First-principles data

compound  space group  case  functional  remark  result
gas-phase dissociative ionization e⁻ + AlH2(NEt2) → AlH(NEt2) + H⁺ + 2 e⁻  -  -  PBE0-D3(BJ)//ωB97X-D3(BJ)  not checked against measurements  0 K thermochemical threshold energy 17.05 eV
the gas-phase dissociative ionization e⁻ + AlMe2(NMe2) → AlMe2⁺ + NMe2 + 2 e⁻  -  -  ωB97M-V//ωB97X-D3(BJ)  not checked against measurements  0 K thermochemical threshold energy 10.14 eV
Ru(10-15) with adsorbed cyclo-C(CHCH₂)CCCHCH  -  -  rev-vdW-DF2  this method missed its lab check  ΔE_form (ref. CH₄(g) and H₂(g)) 5.73 eV
bare Mo(110)  -  MoO2Cl2 adsorbed on a full inhibitor layer of methoxytrimethylsilane (bound by SiMe3(OMe) → SiC4H11O* + ½ H2; 2.6 per nm²), less one molecule per cell,, 1.54 nm² cell  r2SCAN+rVV10  not checked against measurements  molecular adsorption energy, E(surface + molecule) − E(surface) − E(molecule) -5.52 eV
reaction of adsorbed H₂O with adsorbed O to give 2 adsorbed OH on Ni(111)  -  -  rev-vdW-DF2  -  d_TS(O-H), breaking bond 1.65 angstrom; r(H···O) of the newly forming bond in the transition structure 1.02 angstrom; magnitude of the imaginary frequency at the transition state in the rigid-slab approximation 25 cm⁻¹; net Bader charge on the adsorbate in the activated complex -1.01 e; ΔZPE‡ (forward) -0.05 eV
the reaction SiHI2* → SiHI* + I* on Mo/Si-terminated tetragonal MoSi2(110)  -  -  rev-vdW-DF2  this method missed its lab check  E_TS − E_IS, with the adsorbed reactant as initial state 0.22 eV
fourth transition state in the aqueous cleavage of the Si-N bond of Si(NH2)3-N(SiH3)2 (a cluster model of silicon nitride) by HF with H3PO4  -  3 further explicit waters, etchant at 1 mol/L, its parts already together, associative path; at this point: H transfer  B3LYP-D4/C-PCM  -  distance between the central Si and the leaving N 1.914 angstrom; modulus of the imaginary frequency ω_i 1035 cm⁻¹
hydroxylated (101) surface of α-cristobalite SiO₂, 4.9 OH nm⁻², all single silanols  -  reaction O-H* + Ru(EtCp)(dmpd) → O-Ru(dmpd)* + EtCpH (first ligand exchange; dmpd = 2,4-dimethylpentadienyl), surface cell area 1.63 nm²  transition-state theory on HSE06-D3(BJ)//r2SCAN+rVV10  r2SCAN+rVV10 missed its lab check on barriers; the products lie above the transition state  log10 of the rate constant in s⁻¹ from the adsorbed state at 100 °C -13.5; log10 of the rate constant in s⁻¹ from the adsorbed state at 200 °C -8.0; log10 of the rate constant in s⁻¹ from the adsorbed state at 300 °C -4.4; log10 of the rate constant in s⁻¹ from the adsorbed state at 400 °C -1.9
transition state of the gas-phase reaction Al(CH3CH(CH3)O)(CH3)2 + cyclo[CH2SiH2CH2SiH2] → Al(CH2SiH2CH2SiH2CH3)(CH3CH(CH3)O)(CH3)  -  singlet path; second reactant: a molecular model of a carbosilane ring of two Si; surface modeled: a low-k organosilicate  ωB97X-D3(BJ)  another of the model's groups binds in the highest saddle, which may lie too low  r(Al–C) for the bond being broken 2.05 angstrom; Mayer bond order (MBO) of the Al–C bond being broken 0.64; r(Si–C) for the bond being broken 2.26 angstrom; Mayer bond order (MBO) of the Si–C bond being broken 0.48; Al-C distance (forming bond) 2.07 angstrom; Mayer bond index for the forming Al-C bond 0.62
SiGe  #216  Ge PKA, primary knock-on atom with 4 bonds to Si, directed along [-0.2 -1 -0.57], 29° from head-on with a bonded neighbor, aimed 1.2 Å wide of the Si atom 2.1 Å ahead, 144-atom system at 0 K  r2SCAN molecular dynamics  -  greatest distance of the primary recoil atom from its original site for an initial kinetic energy of 6.91 eV 1.50 angstrom; greatest distance of the primary recoil atom from its original site for an initial kinetic energy of 8.29 eV 1.78 angstrom; greatest distance of the primary recoil atom from its original site for an initial kinetic energy of 9.95 eV 2.08 angstrom; greatest distance of the primary recoil atom from its original site for an initial kinetic energy of 11.9 eV 2.38 angstrom; greatest distance of the primary recoil atom from its original site for an initial kinetic energy of 14.3 eV 2.78 angstrom; greatest distance of the primary recoil atom from its original site for an initial kinetic energy of 17.2 eV 3.18 angstrom
amorphous InGaZnO₄ cooled from the melt at 270 K/ps  -  Zn atom (bonded to 5 O; to 4 O without the defect; 2.57 Å from the defect) at interstitial H (charge +1; as a hydroxyl; nearest metals Ga at 2.3 Å, Zn at 2.5 Å, Zn at 2.6 Å, Ga at 2.6 Å and Zn at 2.8 Å)  r²SCAN  not checked against measurements; a learned potential made the glass; includes a lasting rearrangement of the glass; without the cell's charged background, about 0.2 eV higher per unit of positive charge; with the core hole its sign may differ  initial-state Zn 1s core-level shift (CLS) from the mean Zn binding energy in the defect-free film 0.21 eV; initial-state contribution to the Zn 1s binding energy shift, referenced to the same atom with no defect present 0.37 eV
amorphous ternary oxide containing indium and zinc in a mole ratio of 1 to 1  -  O atom (bonded to 3 In; to 3 In and 1 Zn without the defect; 3.32 Å from the defect) at interstitial H (charge -1; as a hydroxyl; nearest metals Zn at 2.2 Å, Zn at 2.4 Å, In at 2.6 Å, In at 2.6 Å and In at 2.7 Å)  r²SCAN  not checked against measurements; a learned potential made the glass; metals trap two of the electrons, and in HSE06 such forms are almost never as stable as charge +1; includes a lasting rearrangement of the glass; without the cell's charged background, about 0.2 eV higher per unit of positive charge; with the core hole its sign may differ  initial-state O 1s core-level shift (CLS) from the mean O binding energy in the defect-free film -0.22 eV; initial-state contribution to the O 1s binding energy shift, referenced to the same atom with no defect present -0.54 eV
gaseous RhCp(OH2)  -  name: aqua(cyclopentadienyl)rhodium  PBE0-D3(BJ)//ωB97X-D3(BJ)  not checked against measurements  vertical ionization energy 6.15 eV; adiabatic ionisation potential (AIP) 5.82 eV; vertical electron affinity EA_v 0.24 eV; AEA to a weakly bound anionic complex of fragments 0.49 eV; VDE of the anionic complex of weakly interacting fragments 1.01 eV
AlMe3 adsorbed on bare cubic TaN(100), distorted  -  intact molecule, surface coverage 0.65 nm^-2  vdW-DF2  the same calculation in r2SCAN+rVV10 missed its lab check; the clean slab has a lower form in this method; the thin slab distorts; the surface is metastable, as it has a lower form  energy of adsorption from one-half of an isolated hexamethyldialuminum molecule -1.06 eV
P63mc phase of ZnO incorporating 2.6×10²¹ Ti atoms per cm³ in place of 6.25% of its Zn atoms  -  periodic dopants in the neutral charge state, lattice vectors of the r2SCAN-relaxed undoped host, spin-orbit effects omitted  LAK on r2SCAN geometries  not checked against measurements; dopant states pin the Fermi level, so the carrier count is an estimate  Ti character at the bottom of the conduction band 1.8 %; conduction band edge spin splitting (minority minus majority) 0.017 eV
Y-doped wurtzite GaN with Y on 16.7% of cation sites  -  (0001) growth plane, +2% biaxial strain, disorder represented by a single quasi-random Ga₄₀Y₈N₄₈ supercell  r²SCAN  not checked against measurements  unit-cell dimension a 3.358 angstrom; unit-cell parameter c 5.176 angstrom
cation–anion codoped Pca2₁ ZrO₂ (Sc on 3.12% of cation sites, Cl on 1.56% of anion sites)  -  no applied stress, one SQS realization with cell contents Zr₃₁ScO₆₃Cl  LDA  not checked against measurements  ε_∞ (mean) 5.52
gaseous TiF  -  name: titanium monofluoride  binary-encounter-Bethe (BEB) theory on Hartree-Fock orbitals with an ωB97M-V threshold  not checked against measurements; Hartree-Fock's electronic state may differ from DFT's  Maxwell-averaged electron ionisation rate coefficient ⟨σv⟩ at T_e = 2 eV 9.2e-16 m³/s; Maxwell-averaged electron ionisation rate coefficient ⟨σv⟩ at T_e = 3 eV 3.9e-15 m³/s; Maxwell-averaged electron ionisation rate coefficient ⟨σv⟩ at T_e = 5 eV 1.5e-14 m³/s; Maxwell-averaged electron ionisation rate coefficient ⟨σv⟩ at T_e = 10 eV 5e-14 m³/s
SiH₃O⁻ formation from gaseous TaCl₄(OSiH₃) by electron-induced ion-pair dissociation, leaving TaCl₄⁺  -  -  ωB97M-V//ωB97X-D3(BJ)  not checked against measurements  0 K thermochemical threshold energy 8.71 eV
AlN(0001) with 75% of the surface Al atoms bearing NH₂ and 25% bearing NH₃  -  reaction N-H* + MoOF4 → N-MoOF3* + HF, surface cell area 1.00 nm², p = 10 Pa  transition-state theory on rev-vdW-DF2//r2SCAN+rVV10  this method missed its lab check on sticking probabilities; an unconfirmed saddle; includes a surface proton's move; other bonds change too; the polar slab has an unscreened field; the saddle may be that of another motion; with estimated vibrations  log10 of the site-normalised net rate (s⁻¹) at 150 °C, parallel reactions not considered 1.6; log10 of the site-normalised net rate (s⁻¹) at 250 °C, parallel reactions not considered 1.3; log10 of the site-normalised net rate (s⁻¹) at 350 °C, parallel reactions not considered 1.1; log10 of the site-normalised net rate (s⁻¹) at 450 °C, parallel reactions not considered 1.0
the intermediate in the aqueous cleavage of the Ga-N bond of GaCl2(H2O)-NH2 (a cluster model of GaN) by HF  -  3 further explicit waters, etchant at 1 mol/L, a path on which the metal first binds the new group; at this point: with the bond whole and a new group other than water on the metal  B3LYP-D4/C-PCM  -  distance between the central Ga and the leaving N 1.958 angstrom; Ga–F bond distance (new bond) 1.833 angstrom; angle between the newly formed bond and the leaving-group bond 105 deg
free pair of neutral germanium and antimony atoms  -  lowest-lying state found, unrestricted orbitals  scalar-relativistic r2SCAN  -  net unpaired electron count at an internuclear distance of 1.4 Å 1; net unpaired electron count at an internuclear distance of 1.5 Å 1; net unpaired electron count at an internuclear distance of 1.6 Å 1; net unpaired electron count at an internuclear distance of 1.8 Å 1; net unpaired electron count at an internuclear distance of 2 Å 1; net unpaired electron count at an internuclear distance of 2.2 Å 1
rearranged form of bare monoclinic HfO2(001)  -  recoil ejection of O from the surface, kick along the outward normal to the O atom, which has 2 O-Hf bonds to the surface and is outermost, 1.06 nm² cell at 0 K  r²SCAN  not checked against measurements  unrelaxed removal energy of neutral O (all atoms fixed) 9.71 eV
LaRh₃Ga₂  #191  at the r2SCAN equilibrium geometry  LAK + Boltzmann transport with a constant mean free path  the same calculation in r2SCAN missed its lab check; may not be converged; so anisotropic that a polycrystal's value can lie far from the mean  apparent charge-carrier density from the modulus of the mean Hall constant at 295 K 2.05 ×10²² cm⁻³; ratio of Hall mobility to mean free path (in nm) at 295 K 2.74 cm²/(V s)